DFT results

GaB5N4Sb2 (Amm2) | LDA | DOS near E_F (about ±0.4 eV) 0.307 states/eV per atom
Bi4SeTe5, nanosheet, +1.2% in-plane uniaxial strain perpendicular to the shortest lattice vector | HSE06@PBE | calculated VBM–CBM gap 1.19 eV
Eu2NiSi12 (P4/nbm) | PBE+U | formation enthalpy -0.02 eV per atom
SiGe3N4O2 (P1) | MACE-MPA-0+D3(BJ) (machine-learned potential) | polycrystalline shear modulus in the Voigt-Reuss-Hill approximation 61.10 GPa | aggregate Young's modulus Y (VRH) 149.4 GPa | ν_VRH 0.223 | v_L (polycrystal) 6.425 km s⁻¹ | v_t (polycrystal) 3.837 km s⁻¹ | elastic Debye temperature θ_D 532.8 K
Mg3Se2S (Imm2) | GGA-PBE | elastic Debye temperature θ_D 280.6 K
Nb2O5 (P21/m), -2.4% uniaxial strain along [100] | optB88-vdW (remark: doubtful) | electron effective mass m* 1.04 m0 [observed: unstrained Nb2O5 (phase not stated): electron mass = 3 m_e (density-of-states)]
Lu4Ni13C4 (Cmmm) | GGA-PBE | length of lattice vector a 11.63 angstrom | b lattice parameter 11.90 angstrom | c-axis lattice parameter 3.807 angstrom
Cd2SeTe (P-4m2), biaxially strained by -0.8% in the (001) plane | GGA-PBEsol | cell volume per atom 31.0 Å³/atom
Cd2ZnTe3 (I-4m2), -3% uniaxial strain parallel to [001] | PBE+D3(BJ) | hole effective mass m_h* harmonically averaged over directions 0.211 m0 | energy difference ΔE with respect to the unstrained lattice 2.523 meV per atom | stress along the uniaxial loading direction (positive for tension) -0.620 GPa
Ti2Ni2GeSi3 (Pm) | RPBE (remark: doubtful: it includes the strain energy of another functional's geometry) | formation enthalpy -0.36 eV per atom
PdAs (Cmc21), at the lattice parameters of NiAs | r²SCAN | calculated VBM–CBM gap 0.00 eV
LaReZn2 (P4/mmm) | PET-OMat-S (machine-learned potential) | elastic tensor component C11 103.7 GPa | elastic tensor component C12 109.0 GPa | elastic tensor component C13 84.12 GPa | elastic tensor component C33 144.3 GPa | elastic tensor component C44 40.56 GPa